Computed values

With PBEsol, we obtain for Mg substituting for Al at the Σ5 (310)[001] symmetric tilt grain boundary in CsCl-type NiAl (1.29 solute atoms per nm²) (remark: not checked against measurements) a segregation energy at the most favourable site relative to the corresponding bulk NiAl site, negative if bound of -0.36 eV.

Calculations on sodium substituting for gallium in wurtzite gallium mononitride (charge -2, atom: N with 3 Ga at 1.86 to 1.87 Å and 1 Na at 2.20 Å, 2.2 Å from the defect) with HSE06 ΔSCF on r2SCAN geometries (remark: such values missed their lab check) yield a N 1s core-level binding energy shift from the defect-free crystal of -1.97 eV.

Calculations on a free-standing Hf0.5Zr0.5O2 slab (parent phase: tetragonal P42/nmc, orientation: (101), cation layers: 6) (indexed on a 3.6 × 3.6 × 5.2 Å cell, Hf and Zr in alternate planes, bare, doped with 1 Sr for Hf and 1 O vacancy per 45 Å² cell, dopants in the outermost cation layer) with PBEsol on r2SCAN+rVV10 geometries (remark: not checked against measurements; the doped film is only metastable) yield a dopant solution energy (rocksalt SrO consumed, monoclinic HfO2 formed) of -1.874 eV per Sr and a doping-induced change in the vacuum level difference (dopant-side surface minus opposite surface) of -0.31 eV.

Calculations on the gas-phase reaction HfCpCl3 + Si(OH)(CH3)(OSiH3)2 → Hf(OSi(CH3)(OSiH3)2)Cl3 + CpH (second reactant: a molecular model of a silanol beside a methyl; surface modeled: a low-k organosilicate) with ωB97M-V//ωB97X-D3(BJ) (remark: not checked against measurements; another of the model's groups binds in the highest saddle, which may lie too low) yield an activation enthalpy at 298 K relative to the separated reactants on the singlet surface of 49.0 kJ/mol.